Task: estimate the HSE06 result for the polar Pca2₁ phase of Hf0.75Zr0.25O2 with 12.5 cat.% Ga and compensating vacancies on 3.12% of O sites (zero stress, single Hf21Zr7Ga4O62 SQS, single domain, axis 1 ∥ long axis, axis 3 ∥ P (fluorite reference)) (remark: not checked against measurements; the polar phase is strongly distorted).
Answer: piezoelectric tensor component e33 -1.34 C m⁻², piezoelectric tensor component e31 -1.77 C m⁻², piezoelectric tensor component e32 -1.41 C m⁻², piezoelectric tensor component e15 -0.21 C m⁻² and piezoelectric tensor component e24 0.45 C m⁻²

Q: What does r²SCAN ΔSCF on r²SCAN+rVV10 geometries give for a C atom (bonded to 3 H and C; 1.4 Å above the adsorbate-free surface's top heavy atom) of intact adsorbed AlEt2Cl on α-cristobalite SiO2(101) with 4.9 single silanols per nm² (coverage 0.61 per nm²) (remark: its lab check passed, but had no case like this)?
A: The C 1s binding energy (referenced to the vacuum level of the adsorbate-free surface, calibrated to one measured line) is 289.89 eV.

Q: What does rev-vdW-DF2 give for the reaction Zr(MeCp)2(CH3)* → Zr(MeCp)(CH3)* + (MeCp)* on Si-terminated ZrSi2(021) (axes c < a < b) (remark: DFT didn't follow the whole path; further bonds break past the saddle)?
A: The Zr–C distance in the transition state, breaking bond is 3.70 Å, the ν_imag of the transition state (magnitude, slab frozen) is 38 1/cm, the net Bader charge on the adsorbate in the activated complex is -0.33 e and the ZPE correction to Ea,fwd is -0.09 eV.

Task: estimate the HSE06 result for Mn on Ga's site next to interstitial N in wurtzite GaN (P63mc) (charge 0, spin 5/2, about C1 symmetry, nucleus: Ga with 4 N at 1.85 to 1.92 Å, 3.62 Å from the atom with the most spin) (remark: a state with opposed spins is lower; not HSE06's ground state; the isotropic part lacks core polarization).
Answer: gallium-69 hyperfine parameter along the principal axis of weakest coupling -20.3 MHz, intermediate-magnitude principal value of the ⁶⁹Ga hyperfine tensor -20.7 MHz and largest-magnitude principal value of the ⁶⁹Ga hyperfine tensor -25.2 MHz

Q: What does r²SCAN give for missing O atom with S added, near the boundary of amorphous HfO2 on amorphous SiO2 (0.3 Å deep in a-HfO2, measured from interface 1) (remark: one site in one model; not checked against measurements)?
A: The binding energy of S relative to a free S atom (positive if bound), charge state +1 before and after binding is 3.58 eV, the binding energy of S relative to a free S atom (positive if bound), charge state 0 before and after binding is 5.05 eV and the E_bind of S (isolated-atom reference, positive = stable against loss of the atom), EF at the amorphous HfO2 CBM is 5.17 eV.

Q: What does r²SCAN give for the vacancy–scandium complex (V_O–Sc_Hf) in hafnium zirconate (Pc) (O site, 2 Hf + 1 Zr neighbours at a mean 2.11 Å, net moment 1 μB at charge 0 and 0 μB at charge -1, metastable form at charge -1) (remark: the host also self-traps holes; such values missed their lab check)?
A: The 0 K emission peak width (FWHM) for capture of a VBM hole by the -1 charge state is 0.48 eV.

Task: estimate the r²SCAN result for P trapped at a vacancy of Nb in NbSi2 (P6222) (P next to 4 Nb and 9 Si, host Si displaced off the lattice sites).
Answer: shortest P-Nb interatomic distance 2.55 Å, shortest P-Si interatomic distance 2.59 Å, off-center displacement of P from the vacancy at the nearest ideal Si site 0.12 Å and shortest P–V_Nb distance 2.6 Å

Q: What does harmonic transition-state theory on rev-vdW-DF2 give for the reaction MoBr4* → MoBr3* + Br* on Si-terminated Mo3Si(110) precovered with 8.9 Si per nm² (1.35 nm² cell) (remark: this method missed its lab check on clean surfaces' barriers; an adsorbed state may be short-lived; the saddle has no imaginary mode on a rigid slab; may be too fast, as any rise to the separated fragments isn't counted)?
A: The log₁₀ of the forward rate constant kf (s⁻¹) at 200 °C is 12.2, the log₁₀ of the forward rate constant kf (s⁻¹) at 300 °C is 12.2 and the log₁₀ of the forward rate constant kf (s⁻¹) at 400 °C is 12.2.